DFT results

crystal; space group; case; theory; result
As2SO; P-1; -; OFR2; electronic density of states near the Fermi level (within about 0.4 eV) 0.162 states/eV per atom
cadmium nitride (Cd3N2); C2/m; fixed Ca3N2 cell; PBEsol; electronic density of states near the Fermi level (within about 0.4 eV) 0.202 states/eV per atom
cubic Laves phase TaCo2; -; -; PBEsol; "electronic density of states near the Fermi level (within about 0.4 eV) 1.396 states/eV per atom; spin polarization P close to the Fermi level -10.49 %; highest spin magnetic moment among all atomic sites 0.308 μ_B"
SnGePb4; P3m1; -; vdW-DF3-opt2; electronic density of states near the Fermi level (within about 0.4 eV) 0.279 states/eV per atom
TaNbGaB; Cm; -; optB88-vdW; electronic density of states near the Fermi level (within about 0.4 eV) 0.358 states/eV per atom
Cu3PdNi4; R-3m; -; r²SCAN; "electronic density of states near the Fermi level (within about 0.4 eV) 0.888 states/eV per atom; spin polarization P close to the Fermi level -60.75 %; highest phonon frequency at q = 0 for the cell used in the calculation 303.6 1/cm; highest spin magnetic moment among all atomic sites 0.653 μ_B; energy of mixing ΔE_mix (reference states: PdNi and CuNi, both in space group R-3m) 8.998 meV per atom"
CoIr5Ni3; P31m; -; r²SCAN; "electronic density of states near the Fermi level (within about 0.4 eV) 1.183 states/eV per atom; spin polarization P close to the Fermi level -19.08 %; highest phonon frequency at q = 0 for the cell used in the calculation 264.4 1/cm; highest spin magnetic moment among all atomic sites 1.894 μ_B; energy of mixing ΔE_mix (reference states: Ir2Ni and Co2Ni, both in space group P-3m1) 27.41 meV per atom"
W4Nb2C3Si3; P3m1; -; r2SCAN+SOC; electronic density of states near the Fermi level (within about 0.4 eV) 0.426 states/eV per atom